Computed values

Crystal; Symmetry; Method; Remark; Result
MnZrGeN3; P-1; r²SCAN; -; calculated band gap 0.00 eV
Co2Zr2TaN5; P-3m1; r²SCAN; the magnetic order is undecided; "largest atomic moment 1.83 μB; magnetisation 0.36 T; size of the spin polarisation at Fermi level 90 %; lead of parallel spins over the best other order 0.0 meV per magnetic atom"
SbSiSe4; P-1, #2; r²SCAN+rVV10; -; energy of formation -0.33 eV per atom
Co6B; Cmcm, #63; r²SCAN; -; volume 10.0 Å³ per atom